According to r2SCAN, CsRbLa2O4 (P-6m2, no. 187) (uniaxially strained by -2% along [1-100]) has a photon energy at which the absorption coefficient reaches 10 μm⁻¹ of 4.655 eV, a reflectance at 589 nm of 11.18 %, a real part of the complex refractive index at 589 nm of 2.005, an imaginary refractive index (589 nm) of 0.000, a real part of the complex refractive index at 193 nm of 2.272 and an imaginary refractive index (193 nm) of 0.840.
At the PBE0-1/3 level, Ga3Al5PAs7 (Pm, no. 6) shows a photon energy at which the absorption coefficient reaches 10 μm⁻¹ of 4.174 eV, a reflectance at 589 nm of 22.61 %, a real part of the complex refractive index at 589 nm of 2.813, an imaginary refractive index (589 nm) of 0.000, a real part of the complex refractive index at 193 nm of 3.481 and an imaginary refractive index (193 nm) of 3.351.
According to TASK, Mg3BN3 (P4/mmm, no. 123) ((001) in-plane biaxial strain of -1%) has a photon energy at which the absorption coefficient reaches 10 μm⁻¹ of 4.513 eV, a reflectance at 589 nm of 12.22 %, a real part of the complex refractive index at 589 nm of 2.068, an imaginary refractive index (589 nm) of 0.104, a real part of the complex refractive index at 193 nm of 2.187 and an imaginary refractive index (193 nm) of 0.359.
At the PBE0 level, CaSiF6 (R-3, no. 148) (uniaxially strained by +1% along [0001]) shows a photon energy at which the absorption coefficient reaches 10 μm⁻¹ of 11.42 eV, a reflectance at 589 nm of 2.138 %, a real part of the complex refractive index at 589 nm of 1.343, an imaginary refractive index (589 nm) of 0.000, a real part of the complex refractive index at 193 nm of 1.382 and an imaginary refractive index (193 nm) of 0.000.